With r2SCAN, we obtain for the Al4Zr5(10-11) surface (#193) a specific surface energy of 1.88 J m-2.

Calculations on the LiPtSbSr(110) surface (#216) with r2SCAN yield a specific surface energy of 0.03 J m-2.